With PBEsol, we obtain for NaLiCs2S2 in C2/m a theoretical density of 3.087 g/cc, a nearest-neighbor distance averaged over all atoms of 2.699 angstrom, a unit-cell edge length a of 8.194 angstrom, a lattice constant b of 6.888 angstrom, a cell length c of 6.876 angstrom and a β (conventional cell) of 93.81 deg.